Computed values

rubidium iron oxide Rb2FeO4 (Cmcm) by GGA-PBEsol → total magnetic moment per atom 0.29 μB per atom
sodium cobalt sulfide Na2CoS2 (Ibam) by r2SCAN meta-GGA → total magnetic moment per atom 0.60 μB per atom
Fe6Cu3PdNi2 intermetallic (P4/mmm), -2.25% (001) biaxial strain, out-of-plane dimension fixed by r2SCAN meta-GGA → total magnetic moment per atom 1.56 μB per atom
FePd8 intermetallic (I4/mmm), keeping the FeCo8 lattice by r2SCAN meta-GGA → total magnetic moment per atom 0.63 μB per atom
TiAgCoCu intermetallic (Pmmm), keeping the TiRhCoCu lattice by BLYP → total magnetic moment per atom 0.00 μB per atom
Au5Ni2 intermetallic (I4/mmm), 2 GPa by r2SCAN meta-GGA → total magnetic moment per atom 0.16 μB per atom
iron nickel fluoride FeNiF6 (R-3) by MS-PBEl → total magnetic moment per atom 0.75 μB per atom
Ti8CoPd3 intermetallic (P4/mmm), +1% (110) biaxial strain by GGA-PBEsol → total magnetic moment per atom 0.03 μB per atom